Computed values

With RPBE-D3//r2SCAN+rVV10, we obtain for SiH3(NMe2) adsorbed on α-cristobalite SiO2(101) with 4.9 NH2 per nm² (molecularly adsorbed at 0.61 per nm²) (remark: not checked against measurements; the surface is metastable, as it has a lower form) an adsorption energy (negative if bound) of -0.49 eV.
With r2SCAN+rVV10, we obtain for a metal–ferroelectric–metal stack (P4mm PbTiO3 (001) film, VN (001) electrodes, short-circuited) (16 cation planes thick, ending in TiO2 below and PbO above, rock-salt VN strained to fit the film, abrupt single-domain model, polarized away from the top interface) (remark: the same calculation in HSE06 missed its lab check; the electrode is strained by up to 5.3%; sensitive to the k-mesh; carriers spilled into the film in r2SCAN+rVV10, so barriers and fields reflect a pinned band edge, not the interface) an electron SBH at the interface on the tail side of the polarization vector of -0.16 eV, an electron barrier height for polarization directed toward the interface of -0.22 eV, a depth of the valence-band maximum below the electrode Fermi level (P away from the interface) of 2.17 eV and a Schottky barrier for holes Φ_Bp (P toward the contact) of 2.23 eV.
Calculations on substitutional Ce on the Al site (CeAl) in ordered In0.25Al0.75P (#215) (chemically ordered alloy, elemental reservoirs (Δμ_i = 0 for all species)) with r2SCAN with HSE06 band edges (remark: not checked against measurements) yield a defect formation energy E^f for a mid-gap Fermi level of 0.34 eV and a most stable charge state with the Fermi level at midgap of 0.00 e.
With ωB97X-D3(BJ), we obtain for the Nb(CH3O)5···Cl pre-reaction complex for gas-phase abstraction leading to Nb(CH3O)4(HCHO) + HCl (total electron spin 1/2) a d(C–H) for the bond broken by the reaction of 1.10 angstrom, a Mayer bond order of the reaction's scissile C–H bond of 0.96, a r_Cl–H (bond formed during the reaction) of 2.78 angstrom and a Mayer bond order of the Cl–H bond formed in the reaction of 0.00.
Calculations on a freestanding nanowire (growth direction [001], diameter 0.59 nm) of ditungsten nitride (#141) (wire stoichiometry W12N6, 18 atoms in the 1D unit cell) with PBEsol + non-self-consistent spin-orbit coupling on rescaled r2SCAN geometries (remark: functionals differ widely on its moments) yield a Fermi-level DOS per atom of 0.742 states/(eV atom).
With r2SCAN ΔSCF on r2SCAN+rVV10 geometries, we obtain for a surface Pd atom (bonded to H and 9 Pd, and to 2 B of the adsorbate; 0.1 Å above the adsorbate-free surface's top heavy atom) beside reacted B2H6 (split into B2H5 (on Pd) and H (on Pd)) on bare Pd(111) (coverage 0.95 per nm²) (remark: its lab check passed, but had no case like this; other products may be lower) a binding energy of the Pd 3d5/2 photoemission line (zero at the Fermi level, calibrated using one measured line) of 336.19 eV, a Pd 3d5/2 BE shift from the substrate signal of 1.11 eV, a Pd 3d5/2 XPS shift due to initial-state effects, measured from the substrate's own peak of 0.66 eV and a final-state relaxation term in BE(Pd 3d5/2) − BE(substrate Pd 3d5/2) of 0.45 eV.
With binary-encounter-Bethe (BEB) theory on G0W0 levels//ωB97X-D3(BJ), we obtain for gaseous HfO(OH)2 (name: dihydroxooxohafnium) (remark: not checked against measurements) a total electron-impact ionization cross section at 12 eV of 0.385 Å², a total electron-impact ionization cross section at 15 eV of 1.76 Å², a total electron-impact ionization cross section at 20 eV of 3.96 Å², a total electron-impact ionization cross section at 30 eV of 6.94 Å², a total electron-impact ionization cross section at 50 eV of 9.66 Å² and a total electron-impact ionization cross section at 70 eV of 10.5 Å².
With r2SCAN-D4/SMD//B3LYP-D4, we obtain for the breaking of the Ti-O bond by HF(aq) in titanium silicate modeled as the cluster Ti(OSiH3)2(OH)-OSiH3 (microsolvated by 3 extra waters, 1 mol/L etchant, metal binds the entering ligand first) (remark: this method missed its lab check; includes the metal's uptake of water; the metal may hold too few waters; forms with a further bridge, which can be much lower, were left out) a reactant-complex free energy at 25 °C, referenced to the free reactants of 0.0 kJ mol⁻¹, an activation free energy ΔG‡ from the isolated reactants to TS1 at 25 °C (H transfer with formation of the Ti-F bond) of 23.6 kJ mol⁻¹, a Gibbs free energy of the first intermediate (bond intact, new non-water ligand on the metal) relative to the separated reactants at 25 °C of -31.3 kJ mol⁻¹, a G_rel of the 2nd TS (H transfer, 25 °C, reference: reactants at infinite separation) of 3.8 kJ mol⁻¹, a G(INT2) − G(separated reactants) at 25 °C (bond intact, new non-aqua ligand on the metal) of -5.6 kJ mol⁻¹ and a relative Gibbs energy of TS3 (Ti-O scission, 25 °C, separated reactants = 0) of 14.7 kJ mol⁻¹.
Calculations on antimony-doped 2H-MoSe2 (P63/mmc) at a doping level of 6.7×10²⁰ atoms/cm³ (2.08% Se-site substitution) (layered crystal in bulk form, neutral dopant superlattice, r2SCAN+rVV10 cell parameters of the undoped host, SOC excluded) with HSE06 on r2SCAN+rVV10 geometries (remark: not checked against measurements) yield a carrier group velocity at the Fermi surface divided by that of the pristine host band, corrected for the array's zone folding of 0.92, a Bloch character of the unfolded band at the Fermi energy of 72 %, a contribution of antimony orbitals to the band on the Fermi surface (FS) of 7.3 % and a projected weight of the undoped band on the atom to be replaced, at the Fermi surface of 0.5 %.
Calculations on an O atom (bonded to 3 In and 1 Ga; 3.09 Å from the defect) at an O vacancy (charge 0; the missing O was bonded to 2 In and 2 Ga; nearest metals Ga at 1.7 Å, In at 2.3 Å, Ga at 2.4 Å, In at 2.5 Å and Ga at 3.5 Å) in amorphous In-Ga oxide (In:Ga = 3:1) with r²SCAN (remark: such values missed their lab check; a learned potential made the glass; the structure isn't a minimum in HSE06; it may ionize in a larger cell) yield a C_Q(¹⁷O) of 2.98 MHz and a quadrupolar asymmetry parameter η_Q of 0.83.
Calculations on the reaction Si-O + CH3OH → Si-OCH3 + H-O of one molecule with one Si-O bond in La2Si2O7 in non-crystalline form (at one 1.62 Å bond between the attacked Si (bonded to 4 O) and the leaving O (bonded to 1 Si and 2 La, at 85° and 125° to the bond), selected for its low transition state) with rev-vdW-DF2 on r2SCAN+rVV10 geometries (remark: not checked against measurements; a learned potential made the glass; other bonds change too; the search is unsure in glasses with a metal) yield an energy of the pre-reaction complex relative to the gas-phase molecule and the bare glass of -0.88 eV.
Calculations on cleavage through a sheet of Ag on Ir sites in the (111) plane of Ir (Fm-3m) (3.91 Ag per nm² or 1 per 4 primitive cells of the plane, neutral cell, cut between atomic planes 2.22 Å apart) with r2SCAN+rVV10 on r2SCAN geometries (remark: the same calculation in r2SCAN missed its lab check) yield a change in relaxed work of separation per Ag atom (bulk-to-surface segregation energy, negative if embrittling) of -1.21 eV and a relative change in relaxed work of separation with respect to the pure crystal of -12.8 %.
Calculations on the N–Y complex (NO–YZr) in zircon-type ZrSiO4 (charge 0, spin 1, about Cs symmetry, nucleus: O with 1 Si at 1.62 Å, 1 Zr at 2.20 Å and 1 Y at 2.27 Å, 2.7 Å from the atom with the most spin) with PBEsol on HSE06 geometries yield a ¹⁷O A_iso of -3.83 MHz, an anisotropic ¹⁷O hyperfine coupling constant b (A∥ = a + 2b) of -1.82 MHz, an electric quadrupole interaction constant eQV_zz/h of O-17 of -2.72 MHz and an integrated spin magnetization in the atom's Voronoi volume of 0.025 electrons.
With r2SCAN ΔSCF on r2SCAN+rVV10 geometries, we obtain for a Ru atom (in O3Ru; bonded to 3 O, and to Si and 2 Ge of the surface) of reacted RuO4 (split into ORu (on Ge and Si), 2 × O (on Ge and Si) and O (on Si)) on pristine Si0.5Ge0.5(100) with buckled dimers in a p(2×2) arrangement (at a coverage of 0.82/nm²) (remark: not checked against measurements; one random arrangement of the alloy; other products may be lower; less sure for a transition metal in a compound) a Ru 3d5/2 binding energy shift relative to Ru bonded to 4 O in gas-phase RuO4 of -11.04 eV, an initial-state contribution to the Ru 3d5/2 core-level shift relative to Ru bonded to 4 O in gas-phase RuO4 of -7.36 eV and a final-state component ΔE_final of the Ru 3d5/2 shift from Ru bonded to 4 O in RuO4 gas of -3.68 eV.
Calculations on a Cl interstitial defect (Cl_{i}) in niobium diboride (#191) (preferred site, Cl with 1 B nearest neighbors, HCl as Cl source and H2 as by-product) with r²SCAN (remark: not checked against measurements; the real crystal is probably full of vacancies, unlike this ideal one; the small cell strains the interstitial, raising its energy) yield a solution energy E_sol excluding zero-point energy of 12.25 eV and an E_sol (with ZPE) of 12.29 eV.
With PBEsol on rescaled r2SCAN geometries, we obtain for a freestanding 0.87-nm-thick (111)-oriented thin film of titanium disilicide (#70) (a < b < c setting, 14 atomic layers, Si-terminated on both faces with the cut 0.28 Å above the next Si layer, ordered O adlayer of 4.4 atoms/nm² on the top face, 300 K, current along [1-10]) (remark: not checked against measurements; partly reconstructed from the ideal cut) a ballistic Landauer conductance per unit width at μ − E_F = -0.2 eV of 4.85 G₀/nm, a ballistic Landauer conductance per unit width at μ − E_F = -0.1 eV of 5.04 G₀/nm, a ballistic Landauer conductance per unit width at μ − E_F = +0.1 eV of 3.57 G₀/nm and a ballistic Landauer conductance per unit width at μ − E_F = +0.2 eV of 3.45 G₀/nm.